First-principles data

At the r²SCAN+rVV10 level, wurtzite MgO with 1 Be for Mg in 16 formula units (stress-free) (remark: not checked against measurements; the wurtzite cell's phonons weren't tested) shows an energy relative to the rock-salt phase of 121.4 meV per formula unit.
According to HSE06 on r²SCAN+rVV10 geometries, wurtzite BaO (cell relaxed at zero pressure) (remark: not checked against measurements; the wurtzite cell's phonons weren't tested) has an energy relative to the rock-salt phase of 29.7 meV per formula unit.